First-principles data

Crystal, Space group, System, Theory, Remark, Result, experiment
GdCu2Ge2, I4/mmm, -, PET-OMat-S (machine-learned potential), -, elastic tensor component C44 56.69 GPa; Poisson's ratio (Hill) 0.272; longitudinal wave velocity of the polycrystalline aggregate 4.467 km s⁻¹; isotropic aggregate VS 2.501 km s⁻¹; θD from the mean sound velocity 320.6 K, -
MgPb2Sn2Se5, R3m, -, PET-OMAD-S (machine-learned potential), -, elastic tensor component C44 40.10 GPa; Poisson's ratio (Hill) 0.296; longitudinal wave velocity of the polycrystalline aggregate 3.505 km s⁻¹; isotropic aggregate VS 1.888 km s⁻¹; θD from the mean sound velocity 211.9 K, -
HgS, R3m, at the lattice parameters of CdS, Stillinger-Weber (force field), -, elastic tensor component C44 21.93 GPa; Poisson's ratio (Hill) 0.347; longitudinal wave velocity of the polycrystalline aggregate 3.650 km s⁻¹; isotropic aggregate VS 1.767 km s⁻¹; θD from the mean sound velocity 202.6 K, "unstrained HgS (cinnabar, P3121): longitudinal speed of sound 2.4 km/s, transverse speed of sound 1.27 km/s; unstrained HgS (phase not stated): Debye temperature 152 K (calorimetric, extrapolated to 0 K)"
FeCo5Pd, R3m, -, PET-OMat-S (machine-learned potential), -, elastic tensor component C44 45.25 GPa; Poisson's ratio (Hill) 0.338; longitudinal wave velocity of the polycrystalline aggregate 5.221 km s⁻¹; isotropic aggregate VS 2.585 km s⁻¹; θD from the mean sound velocity 379.9 K, -
YInOSe2, P4/nmm, -, MACE-MPA-0 (machine-learned potential), -, elastic tensor component C44 26.52 GPa; Poisson's ratio (Hill) 0.301; longitudinal wave velocity of the polycrystalline aggregate 4.362 km s⁻¹; isotropic aggregate VS 2.329 km s⁻¹; θD from the mean sound velocity 276.5 K, -
CeY2In3, P4/mmm, -, PET-OMat-S (machine-learned potential), -, elastic tensor component C44 47.12 GPa; Poisson's ratio (Hill) 0.255; longitudinal wave velocity of the polycrystalline aggregate 3.640 km s⁻¹; isotropic aggregate VS 2.087 km s⁻¹; θD from the mean sound velocity 230.4 K, -
ZrNb2MoC4, R-3m, -, PET-OMAD-S (machine-learned potential), -, elastic tensor component C44 183.9 GPa; Poisson's ratio (Hill) 0.271; longitudinal wave velocity of the polycrystalline aggregate 7.709 km s⁻¹; isotropic aggregate VS 4.320 km s⁻¹; θD from the mean sound velocity 640.4 K, -
CoTiN2, P3m1, -, PET-OMat-S (machine-learned potential), -, elastic tensor component C44 28.97 GPa; Poisson's ratio (Hill) 0.376; longitudinal wave velocity of the polycrystalline aggregate 7.299 km s⁻¹; isotropic aggregate VS 3.252 km s⁻¹; θD from the mean sound velocity 508.7 K, -
Hf4CdGaN2, P-6m2, -, PET-OMat-S (machine-learned potential), -, elastic tensor component C44 72.28 GPa; Poisson's ratio (Hill) 0.269; longitudinal wave velocity of the polycrystalline aggregate 4.534 km s⁻¹; isotropic aggregate VS 2.548 km s⁻¹; θD from the mean sound velocity 333.0 K, -
NbPd9Au2, I4/mmm, -, MACE-MPA-0 (machine-learned potential), -, elastic tensor component C44 84.90 GPa; Poisson's ratio (Hill) 0.338; longitudinal wave velocity of the polycrystalline aggregate 4.376 km s⁻¹; isotropic aggregate VS 2.167 km s⁻¹; θD from the mean sound velocity 287.5 K, -
Nb6Pt7, R-3m, -, PET-OMat-S (machine-learned potential), -, elastic tensor component C44 40.02 GPa; Poisson's ratio (Hill) 0.340; longitudinal wave velocity of the polycrystalline aggregate 4.711 km s⁻¹; isotropic aggregate VS 2.322 km s⁻¹; θD from the mean sound velocity 301.9 K, -
LaMgGa4, P6/mmm, -, PET-OMAD-S (machine-learned potential), -, elastic tensor component C44 36.24 GPa; Poisson's ratio (Hill) 0.295; longitudinal wave velocity of the polycrystalline aggregate 4.043 km s⁻¹; isotropic aggregate VS 2.180 km s⁻¹; θD from the mean sound velocity 267.9 K, -
RbCdSbCl6, P312, -, MACE-MPA-0 (machine-learned potential), -, elastic tensor component C44 4.21 GPa; Poisson's ratio (Hill) 0.328; longitudinal wave velocity of the polycrystalline aggregate 2.494 km s⁻¹; isotropic aggregate VS 1.263 km s⁻¹; θD from the mean sound velocity 128.9 K, -
Sn4Pb, P-3m1, -, MACE-MPA-0 (machine-learned potential), -, elastic tensor component C44 4.24 GPa; Poisson's ratio (Hill) 0.431; longitudinal wave velocity of the polycrystalline aggregate 2.532 km s⁻¹; isotropic aggregate VS 0.883 km s⁻¹; θD from the mean sound velocity 97.81 K, -
In3Ga2Sb5, I-4m2, -, GGA-PBEsol, -, elastic tensor component C44 30.32 GPa; Poisson's ratio (Hill) 0.281; estimated Vickers hardness (empirical correlation) 3.535 GPa; longitudinal wave velocity of the polycrystalline aggregate 3.692 km s⁻¹; isotropic aggregate VS 2.037 km s⁻¹; θD from the mean sound velocity 212.5 K, -
NiF3, Pm-3m, -, GGA-PBEsol, -, elastic tensor component C44 31.28 GPa; Poisson's ratio (Hill) 0.292; longitudinal wave velocity of the polycrystalline aggregate 7.034 km s⁻¹; isotropic aggregate VS 3.815 km s⁻¹; θD from the mean sound velocity 545.1 K, -
Pd6Cu, R-3, -, PET-MAD-S 1.6 (machine-learned potential), -, elastic tensor component C44 36.48 GPa; Poisson's ratio (Hill) 0.382; longitudinal wave velocity of the polycrystalline aggregate 4.455 km s⁻¹; isotropic aggregate VS 1.947 km s⁻¹; θD from the mean sound velocity 268.3 K, -
Mn4Fe3Ni, P-4m2, -, SevenNet-l3i5 (machine-learned potential), -, elastic tensor component C44 163.4 GPa; Poisson's ratio (Hill) 0.337; longitudinal wave velocity of the polycrystalline aggregate 6.718 km s⁻¹; isotropic aggregate VS 3.329 km s⁻¹; θD from the mean sound velocity 504.9 K, -
L12 ZrPt3, -, -, GGA-PBEsol, -, elastic tensor component C44 138.3 GPa; Poisson's ratio (Hill) 0.295; longitudinal wave velocity of the polycrystalline aggregate 4.830 km s⁻¹; isotropic aggregate VS 2.603 km s⁻¹; θD from the mean sound velocity 343.6 K, -
Ir2CoCuAl2, P4mm, -, PET-OMat-S (machine-learned potential), -, elastic tensor component C44 127.5 GPa; Poisson's ratio (Hill) 0.287; longitudinal wave velocity of the polycrystalline aggregate 5.299 km s⁻¹; isotropic aggregate VS 2.894 km s⁻¹; θD from the mean sound velocity 409.6 K, -
InGaS3, P63/mmc, -, MACE-MPA-0 (machine-learned potential), -, elastic tensor component C44 33.16 GPa; Poisson's ratio (Hill) 0.343; longitudinal wave velocity of the polycrystalline aggregate 5.170 km s⁻¹; isotropic aggregate VS 2.527 km s⁻¹; θD from the mean sound velocity 303.9 K, -
Mo2GaC, R-3m, -, PET-MAD-S 1.6 (machine-learned potential), -, elastic tensor component C44 26.76 GPa; Poisson's ratio (Hill) 0.385; longitudinal wave velocity of the polycrystalline aggregate 5.061 km s⁻¹; isotropic aggregate VS 2.189 km s⁻¹; θD from the mean sound velocity 310.6 K, -
MgZn5Se4Te2, P31m, -, SevenNet-l3i5 (machine-learned potential), -, elastic tensor component C44 14.94 GPa; Poisson's ratio (Hill) 0.338; longitudinal wave velocity of the polycrystalline aggregate 3.890 km s⁻¹; isotropic aggregate VS 1.922 km s⁻¹; θD from the mean sound velocity 216.2 K, -
Ba2Mn3Sb2O2, I4/mmm, -, PET-OMat-S (machine-learned potential), doubtful: it relaxed to a cell whose proportions differ from the given one's by over 8%, elastic tensor component C44 33.66 GPa; Poisson's ratio (Hill) 0.243; longitudinal wave velocity of the polycrystalline aggregate 4.034 km s⁻¹; isotropic aggregate VS 2.349 km s⁻¹; θD from the mean sound velocity 270.3 K, -
NiRhAl4, P3m1, -, PET-OMat-S (machine-learned potential), -, elastic tensor component C44 55.19 GPa; Poisson's ratio (Hill) 0.292; longitudinal wave velocity of the polycrystalline aggregate 6.115 km s⁻¹; isotropic aggregate VS 3.315 km s⁻¹; θD from the mean sound velocity 452.3 K, -
TiCuFeAl, F-43m, -, HSE, -, elastic tensor component C44 123.5 GPa; Poisson's ratio (Hill) 0.328; longitudinal wave velocity of the polycrystalline aggregate 6.373 km s⁻¹; isotropic aggregate VS 3.223 km s⁻¹; θD from the mean sound velocity 460.8 K, -
InFeRh4Al2, P4/mmm, -, MACE-MPA-0 (machine-learned potential), not the ground state, elastic tensor component C44 99.98 GPa; Poisson's ratio (Hill) 0.326; longitudinal wave velocity of the polycrystalline aggregate 5.652 km s⁻¹; isotropic aggregate VS 2.870 km s⁻¹; θD from the mean sound velocity 393.2 K, -
Sc2OsAu, P4/mmm, -, PET-OMat-S (machine-learned potential), -, elastic tensor component C44 59.42 GPa; Poisson's ratio (Hill) 0.305; longitudinal wave velocity of the polycrystalline aggregate 4.206 km s⁻¹; isotropic aggregate VS 2.229 km s⁻¹; θD from the mean sound velocity 281.8 K, -
Na3Ca3Sb2Bi, P-62m, -, PET-OMat-S (machine-learned potential), -, elastic tensor component C44 22.32 GPa; Poisson's ratio (Hill) 0.236; longitudinal wave velocity of the polycrystalline aggregate 3.782 km s⁻¹; isotropic aggregate VS 2.224 km s⁻¹; θD from the mean sound velocity 236.6 K, -
Au5CoNi2, I4/mmm, -, PET-OMat-S (machine-learned potential), -, elastic tensor component C44 57.45 GPa; Poisson's ratio (Hill) 0.396; longitudinal wave velocity of the polycrystalline aggregate 3.478 km s⁻¹; isotropic aggregate VS 1.446 km s⁻¹; θD from the mean sound velocity 195.7 K, -
Sc2AuIn8, P4/mmm, -, MACE-MPA-0 (machine-learned potential), -, elastic tensor component C44 10.42 GPa; Poisson's ratio (Hill) 0.390; longitudinal wave velocity of the polycrystalline aggregate 3.244 km s⁻¹; isotropic aggregate VS 1.377 km s⁻¹; θD from the mean sound velocity 160.8 K, -
chalcopyrite AgTlTe2, -, -, GGA-PBEsol, -, elastic tensor component C44 17.70 GPa; Poisson's ratio (Hill) 0.362; longitudinal wave velocity of the polycrystalline aggregate 2.883 km s⁻¹; isotropic aggregate VS 1.342 km s⁻¹; θD from the mean sound velocity 138.7 K, -